formula & symmetry & system & method & remark & result \\
\hline
the (305)[010] symmetric tilt grain boundary in C11b WSi2 & - & - & DFT-r2SCAN & a lower structure may exist & radius of the largest sphere that contains no nucleus 2.14 Å \\
alpha-Al2O3 & - & tungsten substitutional on aluminum, lowest-energy structure taken separately for each charge & DFT-HSE06 & the supercell may bias an open shell's anisotropy; not checked against measurements & sensitivity of the defect formation energy to biaxial tensile strain in the (001) plane, charge state +1, electron chemical potential at the VBM -137 meV/%; rate of change of the formation energy with uniaxial-stress tensile strain along [100], q = +1, Fermi energy at the valence band edge, lowest value over orientations -60 meV/%; maximum strain derivative of the defect formation energy over orientations, uniaxial tension along [100], charge state +1, Fermi level at the VBM -41 meV/% \\
freestanding (100)-oriented antipolar Pbca Hf0.5Zr0.5O2 thin film with a thickness of 6 cation layers & - & Miller indices referred to a 10.0 × 5.2 × 5.1 Å cell, alternating Hf and Zr planes, 4 H2O adsorbed per 27 Å² cell on each surface & LDA on r²SCAN+rVV10 geometries & not checked against measurements & energy measured from the monoclinic (P21/c) bulk and a reservoir of free H2O at 0 K -467.1 meV per cation; ΔE_bulk of the parent phase relative to the m-phase (P21/c) 26.8 meV per cation \\
2×1-reconstructed clean Si(001) surface at +3.0% biaxial in-plane strain & - & reaction C (adatom) + Si (top layer) → C (top layer) + Si (adatom) (incorporation of an adatom), surface supercell of 2.51 nm² & r²SCAN+rVV10 & - & average bond length between the C adatom and the host atoms 1.83 Å; average C–substrate bond length for C incorporated in the top layer 1.85 Å \\
the reaction CH3C(CH)C(CH2)CH3* → CH3C(C)C(CH2)CH3* + H* on Ru/Si-terminated CsCl-type RuSi(110) & - & - & optB88-vdW//rev-vdW-DF2 & not checked against measurements & surface reaction energy ΔE, each adsorbate in its own cell 0.17 eV \\
a-InGaZnO4 cooled at a rate of 3 × 10¹² K/s & - & Zn atom (neighbours O at 1.94, 1.96 and 2.07 Å; H at 1.62 Å; nearest metal Zn at 2.67 Å; 1.62 Å from the defect) at interstitial H (charge -1; as H on metal; nearest metals Zn at 1.6 Å, Zn at 1.7 Å, Ga at 2.7 Å, In at 2.9 Å and In at 3.3 Å) & r²SCAN ΔSCF & not checked against measurements; a learned potential made the glass; usually not the lowest form at this charge; without the cell's charged background, about 0.2 eV higher per unit of positive charge & ΔEB(Zn 2p) with respect to the pristine-film Zn average 0.14 eV \\
amorphous indium gallium zinc oxide with an atomic ratio of In:Ga:Zn = 1:2:1 & - & O atom (bonded to 1 In and 2 Ga; 3.47 Å from the defect) at an O vacancy (charge +2; the missing O was bonded to 1 In, 1 Ga and 1 Zn; nearest metals Zn at 2.1 Å, Ga at 2.7 Å, In at 2.9 Å, Zn at 3.4 Å and Ga at 3.5 Å) & HSE06 on r²SCAN geometries & such values missed their lab check; a learned potential made the glass; includes a lasting rearrangement of the glass & oxygen-17 quadrupolar coupling C_Q 6.30 MHz \\
Ne–Sc pair (neutral atoms, isolated) & - & lowest state found, E(AB) − E(A) − E(B) & scalar-relativistic r²SCAN & not checked against measurements & pair potential V(r) at r = 1.5 Å 5.520 eV; pair potential V(r) at r = 1.6 Å 3.498 eV; pair potential V(r) at r = 1.8 Å 1.460 eV; pair potential V(r) at r = 2 Å 0.702 eV; pair potential V(r) at r = 2.2 Å 0.410 eV; pair potential V(r) at r = 2.4 Å 0.250 eV \\
the aqueous conversion of [MoO2(C6H6O7)(OH)]⁻ (distorted octahedral, singlet, ligand bound by 1 alcohol O and 2 carboxyl O, protonated at carboxyl O ×2) to [MoO2(C6H6O7)(OH)]⁻ (trigonal bipyramidal, singlet, ligand bound by 1 alcohol O and 1 carboxyl O, protonated at carboxyl O ×2) & - & ligand, in any protonation state: citrate & ωB97M-V/SMD//B3LYP-D4 with no outer waters & not checked against measurements & standard ΔG at 25 °C 15.7 kJ mol⁻¹ \\
CH2CCH2* + O* -> CH2CCH* + OH* on Ru (10-11) & - & - & harmonic transition-state theory on rev-vdW-DF2 & this method missed its lab check on barriers & log10(kf/s⁻¹) at 200 °C, per site at unit coverages 1.1; log10(kf/s⁻¹) at 300 °C, per site at unit coverages 3.2; log10(kf/s⁻¹) at 400 °C, per site at unit coverages 4.7; log10 of the reverse reaction rate per site in s⁻¹ at unit coverages and 300 °C 3.8 \\
ZrO2 & Pca21 & Rh on Zr's site & r²SCAN with HSE06 band edges & - & zero-phonon line (ZPL) for electron capture at q = 0 3.39 eV; structural relaxation energy after a defect of charge 0 captures an electron 0.83 eV; mean phonon energy of the q → q − 1 electron-capture transition with q = 0 69 meV; lower-bound Huang-Rhys factor for capture of an electron by the defect with charge 0 12.1; configuration-coordinate crossing-point barrier for electron capture by the 0 charge state 1.96 eV; emission linewidth at 300 K for electron capture by the 0 charge state 0.61 eV \\
aqueous oxidation of the Si-Si bond of SiH3-SiH3 (a cluster model of silicon) by H2O2 with NH3 & - & 3 further explicit waters, etchant at 1 mol/L, its parts already together, an alternative to the lowest path found, multistep oxidation & DLPNO-CCSD(T)/CBS//B3LYP-D4 plus ωB97M-V/SMD solvation & this method missed its lab check & Gibbs free energy barrier at 25 °C (largest rise from the reactants or any preceding minimum) 80.9 kJ mol⁻¹ \\
wurtzite AlN with Li on 8.33% of the cation sites and Si on 16.7% of the cation sites & - & stress-free, one quasi-random Al36Si8Li4N48 cell & r²SCAN+rVV10 & - & effective coordination number of aluminum 3.9; mean Al bond length 1.879 Å; effective coordination number of silicon 3.9; mean Si bond length 1.767 Å; effective coordination number of lithium 3.9; mean Li bond length 1.993 Å \\
Si0.5Ge0.5(100)-(2×1) with one F per dimer atom & - & etch step (*Ge)2(*GeF)SiF + HF(g) → (*Ge)2SiF2 + *GeHF (HF breaking the Si-Ge dimer bond), site with one Si atom initially bonded to one F (1.59 Å) and three Ge (2.38, 2.39, 2.46 Å), 1.22 nm² surface cell & transition-state theory on ωB97M-V//r²SCAN+rVV10 & r2SCAN+rVV10 missed its lab check on barriers; one random arrangement of the alloy & base-10 logarithm of the forward rate per unoccupied site in s⁻¹, from the gas at 1 Torr, 25 °C -13.4; base-10 logarithm of the forward rate per unoccupied site in s⁻¹, from the gas at 1 Torr, 250 °C -6.3; base-10 logarithm of the forward rate per unoccupied site in s⁻¹, from the gas at 1 Torr, 600 °C -2.5; log10 of the rate constant (s⁻¹) from the adsorbed state at 25 °C -9.9; log10 of the rate constant (s⁻¹) from the adsorbed state at 250 °C -0.1; log10 of the rate constant (s⁻¹) from the adsorbed state at 600 °C 5.2 \\
brookite GeO2 & - & at zero stress & DFT (LDA) & the same calculation in r2SCAN+rVV10 missed its lab check; the brookite cell's phonons weren't tested & E_rel (rutile reference) 192.9 meV per formula unit \\
the reaction CH3C(O)CHC(CH2)O* → CH3CCHC(CH2)O* + O* on Al-terminated θ-CuAl2(001) & - & - & harmonic transition-state theory on optB88-vdW//rev-vdW-DF2 & the same calculation in rev-vdW-DF2 missed its lab check on barriers & lg(k_fwd/s⁻¹) at 200 °C 11.4; lg(k_fwd/s⁻¹) at 300 °C 11.8; lg(k_fwd/s⁻¹) at 400 °C 12.0; log10 of the reverse reaction rate per site in s⁻¹ at unit coverages and 300 °C 0.8 \\
TiO2 (anatase, 8 f.u.) with Ti partially replaced by 1 La and 1 V & - & most stable configuration found, cell and ions fully relaxed, Cm symmetry & r²SCAN+rVV10 & not checked against measurements; functionals give different space groups & normalised weight w_O at the valence band edge 0.95; normalised weight w_Ti at the valence band edge 0.05; proportion of the conduction band edge derived from vanadium states 0.76; proportion of the conduction band edge derived from titanium states 0.12; proportion of the conduction band edge derived from oxygen states 0.10 \\
Pt2CuIn & P4/mmm & r2SCAN structure & DFT-r2SCAN & - & specific Sharvin conductance, (001) plane 0.573 ×10¹⁵ S/m²; specific Sharvin conductance, (100) plane 0.432 ×10¹⁵ S/m²; specific Sharvin conductance, (110) plane 0.437 ×10¹⁵ S/m²; specific Sharvin conductance, (101) plane 0.531 ×10¹⁵ S/m²; specific Sharvin conductance, (111) plane 0.507 ×10¹⁵ S/m² \\
otherwise H-passivated Si(001)-2×1 surface with rebonded SB steps & - & reaction C2H4(g) → C2H4* (addition to dangling bonds; one C atom bonds to each site) at two neighbouring rebonded atoms at a step's foot (bare Si and bare Si), surface supercell of 4.73 nm² & r²SCAN+rVV10 & this method missed its lab check on barriers; no saddle was found & barrier height with respect to the start of the path 0.00 eV \\
transition state of the gas-phase protolysis Rh(cod)Cp + HCOOH → Rh(HCOO)(cod) + CpH & - & singlet path; cod: 1,5-cyclooctadiene & ωB97X-D3(BJ) & - & modulus of the imaginary frequency ω‡ 1471 cm-1; net charge of the first reactant fragment from Hirshfeld population analysis 0.11 e \\
vitreous La2Si2O7 & - & reaction La-O + H2O → La-OH + H-O of one molecule with one La-O bond, single representative site, r(La–O) = 2.51 Å, 7 O on the attacked La, 1 Si + 2 La on the leaving O, angles to the bond 97°/136° & rev-vdW-DF2 on r²SCAN+rVV10 geometries & not checked against measurements; a learned potential made the glass; other bonds change too; the search is unsure in glasses with a metal & initial-state energy (molecule next to the bond) referenced to the free gas and the bare glass -0.17 eV \\
near-interface oxygen vacancy in a-Al2O3/a-InGaZnO4 & - & 5.1 Å into the amorphous Al2O3 from interface 2, total charge +2, reaction: H in the O vacancy + H on a nearby anion → the vacancy + H2 & DFT-r2SCAN & one path at one site in one model; the products have a lower arrangement; not checked against measurements & back-reaction barrier, Eb,rev 0.10 eV; ΔE_rxn 0.88 eV \\
Cu(NH2OH)(H2O)3+ = Cu(NH2OH)(OH) + 2 H2O + H+ (aqueous) & - & ligand, in any protonation state: hydroxylamine & PBE0-D3(BJ)/SMD//B3LYP-D4 with 12 explicit outer waters & the same calculation in ωB97M-V/SMD missed its lab check; the method's mean absolute error on like measurements is 2.2 log units & −log₁₀ Ka (T = 25 °C) 6.6 \\
clean (110) surface of tungsten & - & B atom (in BH3; bonded to 3 H, and to 3 W of the surface) of reacted B2H6 (split into BH3 (on W), BH2 (on W) and H (on W)), adsorbed at a surface density of 0.88 × 10¹⁴ per cm² & PBEsol ΔSCF on r²SCAN+rVV10 geometries & not checked against measurements; other products may be lower & B 1s core-level shift (CLS) referenced to B with 4 H and one B as neighbors in the free B2H6 molecule, with the surface's pre-adsorption work function added -2.92 eV \\